Computed values

[PBEsol] Hf0.5Zr0.5O2 in the monoclinic P21/c structure, La content 6.25% of cation sites, oxygen-vacancy content 1.56% compensating and 3.12% uncompensated, per oxygen site, relaxed lattice parameters and positions (zero stress), one Hf15Zr15La2O61 SQS, no configurational averaging (remark: not checked against measurements): energy referenced to the polar Pca21 structure = -21.3 meV per formula unit
[LDA] tetragonal (P42/nmc) ZrO2 with Ba on 6.25% of the cation sites and Nb on 12.5% of the cation sites, stress-free, one quasi-random Zr26Nb4Ba2O64 cell (remark: the same calculation in r2SCAN+rVV10 missed its lab check; the tetragonal cell is distorted, and is tetragonal only on average): energy referenced to the polar Pca21 structure = 3.3 meV per formula unit
[HSE06 on r2SCAN+rVV10 geometries] C-doped antipolar Pbca HfO2 (1.56% of anion sites) with charge-compensating vacancies on 1.56% of the O sites, relaxed lattice, Hf32CO62 simulation cell (remark: not checked against measurements): energy referenced to the polar Pca21 structure = -9.0 meV per formula unit
[r2SCAN+rVV10] HfO2 in the antipolar Pbca structure, dual-substituted on the cation sublattice with 3.12% Ca and 3.12% Mo, relaxed lattice parameters and positions (zero stress), one Hf30CaMoO64 SQS, no configurational averaging (remark: not checked against measurements): energy referenced to the polar Pca21 structure = -20.1 meV per formula unit
[HSE06 on r2SCAN+rVV10 geometries] tetragonal Hf0.5Zr0.5O2:Sc,W (P42/nmc, 12.5% Sc and 6.25% W relative to all cations), relaxed lattice parameters and positions (zero stress), one Hf13Zr13Sc4W2O64 SQS, no configurational averaging (remark: the same calculation in r2SCAN+rVV10 missed its lab check; the tetragonal cell is distorted, and is tetragonal only on average): energy referenced to the polar Pca21 structure = 7.3 meV per formula unit
[PBEsol] monoclinic ZrO2 (P21/c) alloyed with Ga and V at 9.38% and 9.38% of the metal sites, respectively, relaxed lattice parameters and positions (zero stress), one Zr26Ga3V3O64 SQS, no configurational averaging (remark: not checked against measurements; the polar phase is strongly distorted): energy referenced to the polar Pca21 structure = -40.0 meV per formula unit
[LDA] tetragonal (P42/nmc) ZrO2 with Ta on 6.25% of the cation sites and N on 3.12% of the anion sites, stress-free, one quasi-random Zr30Ta2O62N2 cell (remark: the same calculation in r2SCAN+rVV10 missed its lab check): energy referenced to the polar Pca21 structure = 17.6 meV per formula unit
[r2SCAN+rVV10] monoclinic (P21/c) Hf0.5Zr0.5O2 with Al on 6.25% of the cation sites and F on 3.12% of the anion sites, stress-free, one quasi-random Hf15Zr15Al2O62F2 cell (remark: not checked against measurements): energy referenced to the polar Pca21 structure = -37.7 meV per formula unit
[LDA] ZrO2 in the antipolar Pbca structure, dual-substituted on the cation sublattice with 6.25% Y and 3.12% Mo, relaxed lattice parameters and positions (zero stress), one Zr29Y2MoO64 SQS, no configurational averaging (remark: not checked against measurements): energy referenced to the polar Pca21 structure = -13.4 meV per formula unit
[r2SCAN] antipolar orthorhombic (Pbca) ZrO2 with N on 3.12% of the anion sites and H on 3.12% of the anion sites, relaxed lattice, Zr32O60N2H2 simulation cell (remark: not checked against measurements): energy referenced to the polar Pca21 structure = -8.2 meV per formula unit
[HSE06 on r2SCAN+rVV10 geometries] Y,Ti-codoped t-HfO2 (P42/nmc) with 12.5% Y and 6.25% Ti on the cation sublattice and 3.12% of O sites vacant for charge compensation, relaxed lattice parameters and positions (zero stress), one Hf26Y4Ti2O62 SQS, no configurational averaging (remark: the same calculation in r2SCAN+rVV10 missed its lab check; the polar phase is strongly distorted; the tetragonal cell is distorted, and is tetragonal only on average): energy referenced to the polar Pca21 structure = -17.9 meV per formula unit
[HSE06 on r2SCAN+rVV10 geometries] HfO2 in the antipolar Pbca structure, dual-substituted on the cation sublattice with 6.25% Si and 6.25% Ce, relaxed lattice parameters and positions (zero stress), one Hf28Si2Ce2O64 SQS, no configurational averaging (remark: not checked against measurements): energy referenced to the polar Pca21 structure = 24.0 meV per formula unit
[PBEsol] ZrO2 in the antipolar Pbca structure, dual-substituted on the cation sublattice with 6.25% Mg and 12.5% Ta, relaxed lattice parameters and positions (zero stress), one Zr26Ta4Mg2O64 SQS, no configurational averaging (remark: not checked against measurements): energy referenced to the polar Pca21 structure = -5.8 meV per formula unit
[r2SCAN+rVV10] antipolar orthorhombic ZrO2 (space group Pbca) with substitutional magnesium at 3.12% of cation sites, charge-compensating vacancies at 1.56% of O sites and uncompensated vacancies at another 3.12% of O sites, relaxed lattice parameters and positions (zero stress), one Zr31MgO61 SQS, no configurational averaging (remark: not checked against measurements): energy referenced to the polar Pca21 structure = -10.3 meV per formula unit
[r2SCAN+rVV10] antipolar orthorhombic (Pbca) ZrO2 with La on 3.12% of the cation sites and H on 1.56% of the anion sites, stress-free, one quasi-random Zr31LaO63H cell (remark: not checked against measurements): energy referenced to the polar Pca21 structure = -10.9 meV per formula unit
[PBEsol] non-polar orthorhombic (Pbcn) HfO2 with Eu on 6.25% of the cation sites and compensating vacancies on 1.56% of the O sites, stress-free, one quasi-random Hf30Eu2O63 cell (remark: not checked against measurements): energy referenced to the polar Pca21 structure = 82.0 meV per formula unit